Calculated properties

Compound  Case  Theory  Remark  Result
ferroelectric Pca21-phase HfO₂ with uncompensated V_O (4.69% of O sites)  Hf₃₂O₆₁ cell at zero stress, coherent polarization reversal along the Pbcm pathway, O ions moving across the cation planes  HSE06 on r²SCAN+rVV10 geometries  -  calculated band gap (at the transition state) 2.22 eV
wurtzite Al₀.₆₇Sc₀.₃₃N doped with 8.33% Y on the cation sites  (0001) thin film, 0% epitaxial strain, one Al₂₈Sc₁₆Y₄N₄₈ SQS supercell, lowest unconstrained path found for ferroelectric switching of 48 f.u.  HSE06 on r²SCAN+rVV10 geometries  -  calculated band gap (at the transition state) 3.67 eV
rutile (001) TiO₂/HfO₂ SL  1 and 1 cation planes in turn, stress-free, space group Cmm2  HSE06 on r²SCAN+rVV10 geometries  not checked against measurements  calculated band gap 4.24 eV
Gd/Ga co-doped ZrO₂ (3.12/3.12 cat.%, antipolar o-phase, Pbca) with 1.56% of its O sites vacant for charge balance  cell and ions relaxed to zero stress, single Zr₃₀GdGaO₆₃ SQS cell  HSE06 on r²SCAN+rVV10 geometries  not checked against measurements; 4f levels left out  calculated band gap (counting any defect levels) 5.32 eV
Al/Y co-doped Hf₀.₅Zr₀.₅O₂ (3.12/3.12 cat.%, antipolar o-phase, Pbca) with 1.56% of its O sites vacant for charge balance  cell and ions relaxed to zero stress, single Hf₁₅Zr₁₅AlYO₆₃ SQS cell  r²SCAN  not checked against measurements  calculated band gap (counting any defect levels) 4.35 eV
brookite TiO2 with 3 Hf for Ti in 8 formula units  one quasi-random cell, stress-free, space group P1  HSE06 on r²SCAN+rVV10 geometries  not checked against measurements; the brookite cell's phonons weren't tested  calculated band gap 4.25 eV
wurtzite GaN doped with 33.3% Lu on the cation sites  (0001) layer biaxially strained by -1%, one Ga₃₂Lu₁₆N₄₈ quasirandom cell, no configurational averaging  HSE06 on r²SCAN+rVV10 geometries  this method missed its lab check  calculated band gap (counting any defect levels) 3.35 eV
polar orthorhombic (Pca21) ZrO₂ with Ba on 6.25% of the cation sites and compensating vacancies on 3.12% of the O sites  (111) layer biaxially strained by 0%, one Zr₃₀Ba₂O₆₂ quasirandom cell, no configurational averaging  HSE06 on r²SCAN+rVV10 geometries  not checked against measurements  calculated band gap (counting any defect levels) 5.21 eV
aluminum-doped tetragonal Hf₀.₅Zr₀.₅O₂ (space group P42/nmc) with Al on 6.25% of its cation sites and compensating vacancies on 1.56% of its O sites  cell and ions relaxed to zero stress, single Hf₁₅Zr₁₅Al₂O₆₃ SQS cell  HSE06 on r²SCAN+rVV10 geometries  not checked against measurements  calculated band gap (counting any defect levels) 5.75 eV
wurtzite Al₀.₆₇Sc₀.₃₃N doped with 8.33% In on the cation sites  σ = 0, Al₂₈Sc₁₆In₄N₄₈ SQS (one configuration), lowest path found for P reversal of 48 f.u., no constraint on the path  HSE06 on r²SCAN+rVV10 geometries  -  calculated band gap (at the transition state) 3.88 eV
3-layer WS₂ with AbA CaC AcA stacking  site order: bottom to top, uppercase = anion  r²SCAN+rVV10  not checked against measurements  calculated band gap 1.38 eV
wurtzite Al0.67Sc0.33N with Zn on 2.08% of the cation sites and Si on 2.08% of the cation sites  stress-free, one quasi-random Al30Sc16SiZnN48 cell  GGA-PBEsol  the same calculation in HSE06 missed its lab check  calculated band gap (counting any defect levels) 3.09 eV
aluminum-doped tetragonal HfO₂ (space group P42/nmc) with Al on 6.25% of its cation sites and compensating vacancies on 1.56% of its O sites  polar-phase (001) in-plane lattice, ε_∥ = +1%, this phase in its lowest-energy epitaxial orientation, single quasirandom Hf₃₀Al₂O₆₃ supercell  HSE06 on r²SCAN+rVV10 geometries  not checked against measurements; the tetragonal cell is distorted, and is tetragonal only on average  calculated band gap (counting any defect levels) 5.90 eV
tetragonal (P42/nmc) ZrO2 with La on 6.25% of the cation sites and compensating vacancies on 1.56% of the O sites  stress-free, one quasi-random Zr30La2O63 cell  GGA-PBEsol  not checked against measurements  calculated band gap (counting any defect levels) 3.88 eV
dual cation-doped m-ZrO₂ (P21/c) with Ga on 6.25% and Sc on 6.25% of cation sites and charge-compensating vacancies on 3.12% of O sites  cell and ions relaxed to zero stress, single Zr₂₈Ga₂Sc₂O₆₂ SQS cell  HSE  not checked against measurements  calculated band gap (counting any defect levels) 5.15 eV
P42/nmc-phase ZrO₂ whose cation sites are 6.25% Gd and whose anion sites are 3.12% F  cell and ions relaxed to zero stress, single Zr₃₀Gd₂O₆₂F₂ SQS cell  r²SCAN  not checked against measurements; 4f levels left out  calculated band gap (counting any defect levels) 4.60 eV